Calculations on the reaction O-H* + Hf(NMe2)4 → O-Hf(NMe2)3* + HNMe2 (Hf(NMe2)4 = tetrakis(dimethylamido)hafnium) at a full inhibitor layer of 1-octanethiol (bound by OctSH + OH* → C8H17S* + H2O; 4.2 per nm²), less one molecule per cell, on amorphous HfO<sub>2</sub> with 6.7 OH per 100 Å² of surface (surface cell area 1.19 nm²) with r²SCAN+rVV10 (remark: an unconfirmed saddle; one patch of a glass that a learned potential made) yield a Bader charge of the reacting O atom at the transition state of -1.24 e, a Bader charge of the reacting H atom at the transition state of 0.59 e, a Bader charge of the reacting Hf atom at the transition state of 2.41 e and a Bader charge of the reacting N atom at the transition state of -1.23 e.

Calculations on the reaction O-[C6H15Si]* + HfCl4 → O-HfCl3* + [C6H15Si]Cl at a full inhibitor layer of (tert-butyl)(dimethylamino)dimethylsilane (bound by SiMe2(tBu)(NMe2) + H* → SiC6H15* + C2H7N; 2.1 per nm²), less one molecule per cell, on amorphous SiO<sub>2</sub> with 4.1 OH per 100 Å² of surface (surface cell area 1.45 nm²) with r²SCAN+rVV10 (remark: one patch of a glass that a learned potential made; the slab has a lower form) yield a Bader charge of the reacting O atom at the transition state of -1.55 e, a Bader charge of the reacting Si atom at the transition state of 2.75 e, a Bader charge of the reacting Hf atom at the transition state of 2.48 e and a Bader charge of the reacting Cl atom at the transition state of -0.65 e.

With r²SCAN+rVV10, we obtain for the reaction O-[C8H11O2Si]* + MoCl5 → O-MoCl4* + [C8H11O2Si]Cl at a full inhibitor layer of trimethoxy(phenyl)silane (bound by SiPh(OMe)3 + H* → SiC8H11O2* + CH4O; 1.8 per nm²), less one molecule per cell, on amorphous Al2O3 with 7.2 OH per nm² (1.11 nm² cell) (remark: an unconfirmed saddle; one patch of a glass that a learned potential made; the slab has a lower form) a Bader charge of the reacting O atom at the transition state of -1.20 e, a Bader charge of the reacting Si atom at the transition state of 3.13 e, a Bader charge of the reacting Mo atom at the transition state of 2.22 e and a Bader charge of the reacting Cl atom at the transition state of -0.61 e.